We ran PET-OMat-S (machine-learned potential) on a neutral S monovacancy (VS) (next to 2 Ag, 1 Cr and 2 Ti) in TiCrAgS4 (P2) (28-atom cell, chemical potentials of the pure elements) and found that its energy of formation is 1.69 eV.
We ran HSE06 hybrid DFT on a Pd dopant on a Si site (PdSi) in wurtzite-derived beryllium silicon nitride (1 out of 16) and found that its calculated largest spacing between adjacent energy levels near the Fermi level is 3.475 eV, its calculated highest occupied to lowest unoccupied eigenvalue gap is 1.552 eV, its total magnetization of the cell is 2 μ_B and its max. atomic spin moment m_s is 0.639 μ_B.
We ran mBEEF on a Hf dopant on a Nb site (HfNb) in Nb4N5 (I4/m) (doped with 6.25% hafnium) and found that its average DOS within approximately ±0.4 eV of the Fermi level is 0.207 states/eV per atom.
When Al5NP4 (I-4) is calculated with HSE06 hybrid DFT, the cell parameter a is 8.256 angstrom and the c lattice constant is 5.237 angstrom.
We ran HSE06 hybrid DFT on a neutral Ta vacancy in TaW3N4 (Pmm2) (32-atom cell, from the pure elements) (remark: doubtful: it includes the strain energy of another functional's geometry) and found that its energy of formation is 0.31 eV.
We ran DFT (PBEsol) on the (001) surface of Na3HoCl6 (P21/c) (10.1 Å film) (remark: doubtful: the cells may be in different spin or electronic states, so their differences needn't come from the stated change) and found that its ionization potential (IP) is 6.39 eV.
When a Te dopant on a Se site (TeSe) (site 1 of 4) in 6R-tantalum diselenide (1 out of 16) is calculated with optB88-vdW (remark: doubtful: it includes the strain energy of another functional's geometry), the ΔE_sub is 0.70 eV.
We ran r2SCAN+SOC on the (010) surface plane of SnY4Te4 (C2/m) (8.6 Å thick) (remark: doubtful: it includes the strain energy of another functional's geometry) and found that its γ_surf is 0.79 J m-2.